DFT results

At the r2SCAN molecular dynamics level, the recoil ejection of HfF from the surface of initially bare amorphous HfO<sub>2</sub>, with O replaced by 2 F at 7.5 per nm² (kick along the outward normal to the group HfF as a whole, which has 6 Hf-F bonds to the surface and whose Hf lies 1.82 Å below the highest atom, 1.19 nm² cell at 0 K) (remark: not checked against measurements; may be off, as the trajectory didn't conserve energy well; a learned potential made the glass) shows an estimated outward kinetic energy E<sub>k</sub> retained by HfF<sub>4</sub> after ejection by a recoil of 8.571 eV of 0.01 eV.